Computed values

| crystal | system | functional | remark | result |
|---|---|---|---|---|
| a-Si₃N₄ with an areal density of 4.3 per nm² for NH₂ and 4.3 per nm² for NH | reaction [C5H7O2]* + Hf(MeCp)2Me2 → Me* + [C5H7O2]Hf(MeCp)2Me (Hf(MeCp)2Me2 = dimethylbis(methylcyclopentadienyl)hafnium) at a full inhibitor layer of acetylacetone (enol) (bound by Hacac + NH2* → C5H7O2* + NH3; 3.4 per nm²), 1.16 nm² periodic slab model | optB88-vdW//r²SCAN+rVV10 | not checked against measurements; from a constrained structure, not a true saddle; its edge-sharing tetrahedra may be unusually reactive; one patch of a glass that a learned potential made; the slab has a lower form | apparent barrier (transition state vs. separated reactants) 3.36 eV; energy barrier with respect to the adsorbed state 4.35 eV |
| a-SiO₂ (4.1 OH/nm²) | reaction O-H* + Ta(NMe2)5 → O-Ta(NMe2)4* + HNMe2 (Ta(NMe2)5 = pentakis(dimethylamido)tantalum) at a full inhibitor layer of bis(dimethylamino)dimethylsilane (bound by SiMe2(NMe2)2 + H* → SiC4H12N* + C2H7N; 2.1 per nm²), 1.45 nm² periodic slab model | ωB97M-V//r²SCAN+rVV10 | not checked against measurements; an unconfirmed saddle; one patch of a glass that a learned potential made; the slab has a lower form | apparent barrier (transition state vs. separated reactants) 0.03 eV; energy barrier with respect to the adsorbed state 0.94 eV; ΔE‡ shift of the TS level by the inhibitor (inhibited − uninhibited, best site on each) 1.18 eV |
| clean Ru(0001) surface | reaction HfCp2Me2 → C12H15Hf* + H* (by C-H scission; HfCp2Me2 = bis(cyclopentadienyl)dimethylhafnium) at a full inhibitor layer of pyridine (bound by pyridine → pyridine*; 2.5 per nm²), 1.57 nm² periodic slab model | r²SCAN+rVV10 | not checked against measurements; the inhibitors move aside, over an unknown barrier | apparent barrier (transition state vs. separated reactants) 0.90 eV; energy barrier with respect to the adsorbed state 1.72 eV; ΔE‡ shift of the TS level by the inhibitor (inhibited − uninhibited, best site on each) 2.29 eV; reaction energy to the adsorbed products, relative to the separated reactants -0.45 eV |
| clean Cu(111) surface | reaction Ta(NMe2)5 → C10H29N5Ta* + H* (by C-H scission; Ta(NMe2)5 = pentakis(dimethylamido)tantalum) at a full inhibitor layer of acetylacetone (enol) (bound by Hacac → C5H7O2* + ½ H2; 2.7 per nm²), less one molecule per cell,, 1.48 nm² periodic slab model | rev-vdW-DF2//r²SCAN+rVV10 | not checked against measurements; an unconfirmed saddle; the inhibitors move aside, over an unknown barrier | apparent barrier (transition state vs. separated reactants) -0.14 eV; energy barrier with respect to the adsorbed state 0.67 eV; ΔE‡ shift of the TS level by the inhibitor (inhibited − uninhibited, best site on each) 0.19 eV |